DFT (LDA) gives TaWS3Se in P3m1 a density of states within about 0.2 eV of the Fermi level of 0.395 states/eV per atom.